[r2SCAN+D3(BJ)-ATM] CdCl2 (space group R-3m): static dielectric constant ε_0 = 6.4
[GGA-PBEsol] ordered BaS0.5Te0.5 (space group R-3m), +0.75% biaxial strain in the (0001) plane: static dielectric constant ε_0 = 14.4
[GGA-PBEsol] Ga2O3 (space group R3m): static dielectric constant ε_0 = 20.6 [measured: Ga2O3 (C2/m): static permittivity = 10 (approximate)]
[PBE+D3(BJ)] WS2 (space group P63/mmc), at 2 GPa: static dielectric constant ε_0 = 12.1